Calculated properties

Q: What does HSE06 hybrid DFT give for the indium gold antimonide InAu2Sb (space group Pmmm, orthorhombic) (remark: doubtful: it includes the strain energy of another functional's geometry)?
A: The formation energy is -0.07 eV/atom.

Task: estimate the r2SCAN meta-GGA result for atokite (SnPd3).
Answer: shear modulus (Hill average) 61.84 GPa, Young's modulus (Hill average) 165.2 GPa, elastic constant C11 230.7 GPa, elastic constant C12 136.4 GPa, elastic constant C44 74.19 GPa and Poisson's ratio (Hill average) 0.336

Q: What does r2SCAN meta-GGA give for Nb2IrPt5 intermetallic (space group I4/mmm, tetragonal)?
A: The formation energy is -0.58 eV/atom.

Task: estimate the PBEsol+DMFT result for Ta3Pd intermetallic (space group Pm-3n, cubic).
Answer: largest lasting moment of a d shell in the paramagnet 0.023 μB, largest instantaneous moment of a d shell 0.894 μB and mass enhancement of the quasiparticles 1.008

Task: estimate the HSE06 hybrid DFT result for ordered Mg0.5Hg0.5Te (space group Pmn21, orthorhombic) (at 1 GPa).
Answer: volume 33.7 Å³/atom

Q: What does HISS give for ordered RhAsSe0.75S0.25 (space group Cm, monoclinic)?
A: The volume is 17.5 Å³/atom.

Task: estimate the GGA-PBEsol result for MgPdCuGa intermetallic (space group F-43m, cubic) (remark: without LO-TO splitting).
Answer: highest zone-center phonon 288 cm-1

Q: What does r2SCAN meta-GGA give for LaFe2Ge2 (space group I4/mmm) (+1.6% uniaxial strain along [100])?
A: The volume is 17.3 Å³/atom.